DFT results

Crystal & Space group & System & Theory & Remark & Result \\
\hline
Ge15Si & Cm & neutral Si vacancy, 64-atom cell, Ge-rich & SOGGA11 & doubtful: it includes the strain energy of another functional's geometry & E$_{f}$ 1.9 eV \\
GeC & P-6m2 & (11-20) surface, 6.4 Å film & r²SCAN & - & ⟨d$_{NN}$⟩ 1.782 Å; film thickness t from the outermost nuclear positions 5.083 Å; minimum interatomic distance 1.324 Å \\